{"compound": "RuTi2", "space_group": "P-3m1", "method": "DFT-PBEsol", "bulk resistivity × MFP, directional mean [10⁻¹⁶ Ω m²]": 10.99, "product of resistivity and electron mean free path in the ab plane [10⁻¹⁶ Ω m²]": 10.24, "ρλ along the c-axis [10⁻¹⁶ Ω m²]": 12.89}
{"compound": "GaHf2N", "space_group": "R3m", "method": "DFT-PBEsol", "bulk resistivity × MFP, directional mean [10⁻¹⁶ Ω m²]": 16.07, "product of resistivity and electron mean free path in the ab plane [10⁻¹⁶ Ω m²]": 13.89, "ρλ along the c-axis [10⁻¹⁶ Ω m²]": 23.46, "VRH Poisson's ratio": 0.236, "vL (polycrystal) [km s⁻¹]": 5.065, "polycrystalline transverse sound velocity [km s⁻¹]": 2.978}
{"compound": "GaTa2C", "space_group": "R3m", "method": "DFT-PBEsol", "bulk resistivity × MFP, directional mean [10⁻¹⁶ Ω m²]": 12.66, "product of resistivity and electron mean free path in the ab plane [10⁻¹⁶ Ω m²]": 9.373, "ρλ along the c-axis [10⁻¹⁶ Ω m²]": 42.29, "VRH Poisson's ratio": 0.250, "vL (polycrystal) [km s⁻¹]": 5.391, "polycrystalline transverse sound velocity [km s⁻¹]": 3.112}
{"compound": "PdSrTe", "space_group": "P-6m2", "method": "DFT-PBEsol", "bulk resistivity × MFP, directional mean [10⁻¹⁶ Ω m²]": 76.89, "product of resistivity and electron mean free path in the ab plane [10⁻¹⁶ Ω m²]": 77.09, "ρλ along the c-axis [10⁻¹⁶ Ω m²]": 76.48, "VRH Poisson's ratio": 0.310, "vL (polycrystal) [km s⁻¹]": 3.750, "polycrystalline transverse sound velocity [km s⁻¹]": 1.967}
{"compound": "HfIr2In", "space_group": "I4/mmm", "method": "DFT-PBEsol", "bulk resistivity × MFP, directional mean [10⁻¹⁶ Ω m²]": 15.79, "product of resistivity and electron mean free path in the ab plane [10⁻¹⁶ Ω m²]": 69.37, "ρλ along the c-axis [10⁻¹⁶ Ω m²]": 6.205, "VRH Poisson's ratio": 0.298, "vL (polycrystal) [km s⁻¹]": 4.623, "polycrystalline transverse sound velocity [km s⁻¹]": 2.480}
{"compound": "ZnAuTi", "space_group": "P4mm", "method": "DFT-PBEsol", "bulk resistivity × MFP, directional mean [10⁻¹⁶ Ω m²]": 8.483, "product of resistivity and electron mean free path in the ab plane [10⁻¹⁶ Ω m²]": 7.125, "ρλ along the c-axis [10⁻¹⁶ Ω m²]": 13.71}
{"compound": "Cu3AgRh2", "space_group": "P4/mmm", "system": "constrained to the Rh2AgZn3 lattice", "method": "DFT (r2SCAN)", "bulk resistivity × MFP, directional mean [10⁻¹⁶ Ω m²]": 11.80, "product of resistivity and electron mean free path in the ab plane [10⁻¹⁶ Ω m²]": 10.45, "ρλ along the c-axis [10⁻¹⁶ Ω m²]": 15.89}
{"compound": "trigonal barium silicide", "space_group": "P-3m1", "system": "(11-20)-plane biaxial strain: -2.25%", "method": "DFT (LDA)", "remark": "doubtful", "bulk resistivity × MFP, directional mean [10⁻¹⁶ Ω m²]": 21.36}
{"compound": "Ir4YLa", "space_group": "F-43m", "method": "DFT-PBEsol", "bulk resistivity × MFP, directional mean [10⁻¹⁶ Ω m²]": 32.68, "VRH Poisson's ratio": 0.325, "vL (polycrystal) [km s⁻¹]": 4.528, "polycrystalline transverse sound velocity [km s⁻¹]": 2.304, "Debye temperature derived from elastic moduli [K]": 292.8}
{"compound": "SnLu2Se", "space_group": "R-3m", "method": "DFT-PBEsol", "bulk resistivity × MFP, directional mean [10⁻¹⁶ Ω m²]": 26.18, "product of resistivity and electron mean free path in the ab plane [10⁻¹⁶ Ω m²]": 22.66, "ρλ along the c-axis [10⁻¹⁶ Ω m²]": 37.96, "VRH Poisson's ratio": 0.336, "vL (polycrystal) [km s⁻¹]": 3.267, "polycrystalline transverse sound velocity [km s⁻¹]": 1.625}
{"compound": "Ga2PtSr", "space_group": "R-3m", "method": "DFT-PBEsol", "bulk resistivity × MFP, directional mean [10⁻¹⁶ Ω m²]": 11.07, "product of resistivity and electron mean free path in the ab plane [10⁻¹⁶ Ω m²]": 8.681, "ρλ along the c-axis [10⁻¹⁶ Ω m²]": 24.60, "VRH Poisson's ratio": 0.308, "vL (polycrystal) [km s⁻¹]": 3.686, "polycrystalline transverse sound velocity [km s⁻¹]": 1.940}
{"compound": "AlGaIrCa", "space_group": "R3m", "method": "DFT-PBEsol", "bulk resistivity × MFP, directional mean [10⁻¹⁶ Ω m²]": 17.65, "product of resistivity and electron mean free path in the ab plane [10⁻¹⁶ Ω m²]": 12.35, "ρλ along the c-axis [10⁻¹⁶ Ω m²]": 124.6, "VRH Poisson's ratio": 0.280, "vL (polycrystal) [km s⁻¹]": 4.358, "polycrystalline transverse sound velocity [km s⁻¹]": 2.408}
{"compound": "RuCaSi2", "space_group": "P4/mmm", "method": "DFT-PBEsol", "bulk resistivity × MFP, directional mean [10⁻¹⁶ Ω m²]": 14.03, "product of resistivity and electron mean free path in the ab plane [10⁻¹⁶ Ω m²]": 13.89, "ρλ along the c-axis [10⁻¹⁶ Ω m²]": 14.31, "VRH Poisson's ratio": 0.272, "vL (polycrystal) [km s⁻¹]": 6.258, "polycrystalline transverse sound velocity [km s⁻¹]": 3.505}
{"compound": "AlCuNi2", "space_group": "P4/mmm", "method": "DFT-PBEsol", "bulk resistivity × MFP, directional mean [10⁻¹⁶ Ω m²]": 18.52, "product of resistivity and electron mean free path in the ab plane [10⁻¹⁶ Ω m²]": 23.34, "ρλ along the c-axis [10⁻¹⁶ Ω m²]": 13.10, "VRH Poisson's ratio": 0.294, "vL (polycrystal) [km s⁻¹]": 6.326, "polycrystalline transverse sound velocity [km s⁻¹]": 3.418}
{"compound": "TaZnGa2", "space_group": "P4/mmm", "method": "DFT-PBEsol", "bulk resistivity × MFP, directional mean [10⁻¹⁶ Ω m²]": 8.440, "product of resistivity and electron mean free path in the ab plane [10⁻¹⁶ Ω m²]": 8.562, "ρλ along the c-axis [10⁻¹⁶ Ω m²]": 8.206, "VRH Poisson's ratio": 0.336, "vL (polycrystal) [km s⁻¹]": 4.425, "polycrystalline transverse sound velocity [km s⁻¹]": 2.200}
{"compound": "AlTiAu2", "space_group": "P4/mmm", "method": "DFT-PBEsol", "bulk resistivity × MFP, directional mean [10⁻¹⁶ Ω m²]": 9.132, "product of resistivity and electron mean free path in the ab plane [10⁻¹⁶ Ω m²]": 7.999, "ρλ along the c-axis [10⁻¹⁶ Ω m²]": 12.74}
{"compound": "AuYP", "space_group": "P-6m2", "method": "DFT-PBEsol", "bulk resistivity × MFP, directional mean [10⁻¹⁶ Ω m²]": 13.99, "product of resistivity and electron mean free path in the ab plane [10⁻¹⁶ Ω m²]": 15.43, "ρλ along the c-axis [10⁻¹⁶ Ω m²]": 11.79, "VRH Poisson's ratio": 0.307, "vL (polycrystal) [km s⁻¹]": 4.501, "polycrystalline transverse sound velocity [km s⁻¹]": 2.374}
{"compound": "Zr2MoAg", "space_group": "P4/mmm", "method": "DFT-PBEsol", "bulk resistivity × MFP, directional mean [10⁻¹⁶ Ω m²]": 10.33, "product of resistivity and electron mean free path in the ab plane [10⁻¹⁶ Ω m²]": 10.71, "ρλ along the c-axis [10⁻¹⁶ Ω m²]": 9.627, "VRH Poisson's ratio": 0.380, "vL (polycrystal) [km s⁻¹]": 4.584, "polycrystalline transverse sound velocity [km s⁻¹]": 2.015}
{"compound": "Y2NS", "space_group": "R3m", "method": "DFT-PBEsol", "bulk resistivity × MFP, directional mean [10⁻¹⁶ Ω m²]": 18.36, "product of resistivity and electron mean free path in the ab plane [10⁻¹⁶ Ω m²]": 13.86, "ρλ along the c-axis [10⁻¹⁶ Ω m²]": 52.28, "VRH Poisson's ratio": 0.233, "vL (polycrystal) [km s⁻¹]": 6.624, "polycrystalline transverse sound velocity [km s⁻¹]": 3.911}
{"compound": "Ru3W", "space_group": "P4/mmm", "method": "DFT-PBEsol", "bulk resistivity × MFP, directional mean [10⁻¹⁶ Ω m²]": 5.725, "product of resistivity and electron mean free path in the ab plane [10⁻¹⁶ Ω m²]": 4.783, "ρλ along the c-axis [10⁻¹⁶ Ω m²]": 9.448, "VRH Poisson's ratio": 0.287, "vL (polycrystal) [km s⁻¹]": 6.192, "polycrystalline transverse sound velocity [km s⁻¹]": 3.382}
{"compound": "PtZrSi2", "space_group": "R-3m", "method": "DFT-PBEsol", "bulk resistivity × MFP, directional mean [10⁻¹⁶ Ω m²]": 22.14, "product of resistivity and electron mean free path in the ab plane [10⁻¹⁶ Ω m²]": 23.74, "ρλ along the c-axis [10⁻¹⁶ Ω m²]": 19.50, "VRH Poisson's ratio": 0.335, "vL (polycrystal) [km s⁻¹]": 5.228, "polycrystalline transverse sound velocity [km s⁻¹]": 2.607}
{"compound": "Y2WMo", "space_group": "P4mm", "method": "DFT-PBEsol", "bulk resistivity × MFP, directional mean [10⁻¹⁶ Ω m²]": 12.14, "product of resistivity and electron mean free path in the ab plane [10⁻¹⁶ Ω m²]": 10.54, "ρλ along the c-axis [10⁻¹⁶ Ω m²]": 17.42, "VRH Poisson's ratio": 0.281, "vL (polycrystal) [km s⁻¹]": 4.041, "polycrystalline transverse sound velocity [km s⁻¹]": 2.229}
{"compound": "Hf2CSb", "space_group": "R-3m", "method": "DFT-PBEsol", "bulk resistivity × MFP, directional mean [10⁻¹⁶ Ω m²]": 11.37, "product of resistivity and electron mean free path in the ab plane [10⁻¹⁶ Ω m²]": 8.657, "ρλ along the c-axis [10⁻¹⁶ Ω m²]": 30.53, "VRH Poisson's ratio": 0.349, "vL (polycrystal) [km s⁻¹]": 4.241, "polycrystalline transverse sound velocity [km s⁻¹]": 2.041}
{"compound": "Ni2YGe", "space_group": "R-3m", "method": "DFT-PBEsol", "bulk resistivity × MFP, directional mean [10⁻¹⁶ Ω m²]": 9.263, "product of resistivity and electron mean free path in the ab plane [10⁻¹⁶ Ω m²]": 7.700, "ρλ along the c-axis [10⁻¹⁶ Ω m²]": 15.59, "VRH Poisson's ratio": 0.323, "vL (polycrystal) [km s⁻¹]": 4.902, "polycrystalline transverse sound velocity [km s⁻¹]": 2.506}
{"compound": "ZrNbP2", "space_group": "R3m", "method": "DFT-PBEsol", "bulk resistivity × MFP, directional mean [10⁻¹⁶ Ω m²]": 12.59, "product of resistivity and electron mean free path in the ab plane [10⁻¹⁶ Ω m²]": 13.86, "ρλ along the c-axis [10⁻¹⁶ Ω m²]": 10.64, "VRH Poisson's ratio": 0.292, "vL (polycrystal) [km s⁻¹]": 6.728, "polycrystalline transverse sound velocity [km s⁻¹]": 3.649}
{"compound": "AlInLa2", "space_group": "P4/mmm", "method": "DFT-PBEsol", "bulk resistivity × MFP, directional mean [10⁻¹⁶ Ω m²]": 31.32, "product of resistivity and electron mean free path in the ab plane [10⁻¹⁶ Ω m²]": 30.68, "ρλ along the c-axis [10⁻¹⁶ Ω m²]": 32.67, "VRH Poisson's ratio": 0.292, "vL (polycrystal) [km s⁻¹]": 3.782, "polycrystalline transverse sound velocity [km s⁻¹]": 2.050}
{"compound": "La2Si3", "space_group": "Imm2", "method": "DFT-PBEsol", "remark": "doubtful", "bulk resistivity × MFP, directional mean [10⁻¹⁶ Ω m²]": 61.16}
{"compound": "AlTiC2", "space_group": "P4/mmm", "method": "DFT-PBEsol", "bulk resistivity × MFP, directional mean [10⁻¹⁶ Ω m²]": 7.790, "product of resistivity and electron mean free path in the ab plane [10⁻¹⁶ Ω m²]": 8.268, "ρλ along the c-axis [10⁻¹⁶ Ω m²]": 6.982, "VRH Poisson's ratio": 0.289, "vL (polycrystal) [km s⁻¹]": 9.467, "polycrystalline transverse sound velocity [km s⁻¹]": 5.158}
{"compound": "ScMg2Ge", "space_group": "P4/mmm", "method": "DFT-PBEsol", "bulk resistivity × MFP, directional mean [10⁻¹⁶ Ω m²]": 14.83, "product of resistivity and electron mean free path in the ab plane [10⁻¹⁶ Ω m²]": 14.00, "ρλ along the c-axis [10⁻¹⁶ Ω m²]": 16.82, "VRH Poisson's ratio": 0.192, "vL (polycrystal) [km s⁻¹]": 5.994, "polycrystalline transverse sound velocity [km s⁻¹]": 3.702}
{"compound": "ZrHf3", "space_group": "P-6m2", "method": "DFT-PBEsol", "bulk resistivity × MFP, directional mean [10⁻¹⁶ Ω m²]": 15.69, "product of resistivity and electron mean free path in the ab plane [10⁻¹⁶ Ω m²]": 15.73, "ρλ along the c-axis [10⁻¹⁶ Ω m²]": 15.60, "VRH Poisson's ratio": 0.300, "vL (polycrystal) [km s⁻¹]": 3.854, "polycrystalline transverse sound velocity [km s⁻¹]": 2.060}
{"compound": "InCuNiPd", "space_group": "I-4m2", "method": "DFT-PBEsol", "bulk resistivity × MFP, directional mean [10⁻¹⁶ Ω m²]": 10.41, "product of resistivity and electron mean free path in the ab plane [10⁻¹⁶ Ω m²]": 13.89, "ρλ along the c-axis [10⁻¹⁶ Ω m²]": 6.939, "VRH Poisson's ratio": 0.355, "vL (polycrystal) [km s⁻¹]": 4.774, "polycrystalline transverse sound velocity [km s⁻¹]": 2.263}
{"compound": "Y3MgC", "space_group": "Pm-3m", "method": "DFT-PBEsol", "bulk resistivity × MFP, directional mean [10⁻¹⁶ Ω m²]": 12.89, "VRH Poisson's ratio": 0.283, "vL (polycrystal) [km s⁻¹]": 5.250, "polycrystalline transverse sound velocity [km s⁻¹]": 2.887, "Debye temperature derived from elastic moduli [K]": 332.3}